r²SCAN+rVV10 run on Ce substituting for Hf at the 180° domain wall on (010) in ferroelectric orthorhombic (Pca2_1) Hf0.5Zr0.5O2, domains sharing one tetragonal pattern with their polar layers in register, cation types alternating plane by plane along c, charge 0, defect site (0, 0, 0) of the paraelectric parent cell, wall coverage of one defect per 53 Å² (remark: not checked against measurements; the wall slides freely from some places) finished: binding energy to the wall (positive if they attract) = 0.248 eV
r²SCAN on r²SCAN+rVV10 geometries run on Mn in place of Ti paired with a vacancy of O at the head-to-tail 90° domain wall on (101) in tetragonal PbTiO3, charge state 0, defect sites at (0.5, 0.5, 0.5) and (0.5, 0.5, 0) in the non-polar parent cell, 89 Å² of wall per defect (remark: not checked against measurements) finished: binding energy to the wall (positive if they attract) = 0.328 eV, size of its energy difference between the two domains = 0.033 eV
PBEsol on r²SCAN+rVV10 geometries run on Si substituting for Hf at the 180° domain wall on (010) in ferroelectric orthorhombic (Pca2_1) HfO2, same tetragonal pattern either side, aligned polar layers, biaxial strain of -2% across the polar axis, charge state 0, defect position (0, 0, 0) relative to the non-polar parent cell, one defect per 52 Å² of wall (remark: not checked against measurements; the wall slides freely from some places; the wall is held partway through a step, so it depends on the defects' spacing) finished: binding energy to the wall (positive if they attract) = 0.640 eV
r²SCAN+rVV10 run on Mg in place of Ti paired with a vacancy of O at the 180° domain wall on (100) in tetragonal PbTiO3, with a and b clamped to SrTiO3, charge 0, defect at (0.5, 0.5, 0.5) and (0.5, 0.5, 0) of the non-polar parent's cell, one defect per 65 Å² of wall (remark: not checked against measurements; the defect partly reverses its neighbours) finished: binding energy to the wall (positive if they attract) = 0.054 eV
PBEsol on r²SCAN+rVV10 geometries run on O vacancy at the 180° domain boundary on the (010) plane in polar Pca2₁ HfO2, with the tetragonal pattern reversed and the polar layers in register, which is locally Pbca, at -2% biaxial strain across the polar axis, charge 0, defect at (0.25, 0.75, 0.25) of the non-polar parent's cell, 3-fold O site, one defect per 52 Å² of wall (remark: not checked against measurements) finished: binding energy to the wall (positive if they attract) = 0.018 eV, size of its energy difference between the two domains = 0.001 eV
r²SCAN+rVV10 run on Ba in place of Al at the 180° domain wall on (11-20) in wurtzite AlN, the armchair inversion boundary, charge -1, one defect per 107 Å² of wall (remark: not checked against measurements; a deeper place may be missing; uncorrected for its images' field, which can attract the wall) finished: binding energy to the wall (positive if they attract) = 0.078 eV